Calculated properties

We ran DFT-r2SCAN on the 21 non-hydroxyl O atoms (those within 4 Å of the defect) at an O vacancy holding two H (charge +2; as one H on metal and a hydroxyl; the missing O was bonded to 3 In; nearest metals In at 2.0 Å, In at 2.1 Å, In at 2.3 Å, Zn at 3.1 Å and In at 3.2 Å) in am-InGaZnO$_{4}$ (remark: not checked against measurements; a learned potential made the glass; without the cell's charged background, about 0.2 eV higher per unit of positive charge) and found that its initial-state ⟨E$_{B}$(defect) − E$_{B}$(no defect)⟩ for the O 1s level of the same atoms is 0.04 eV.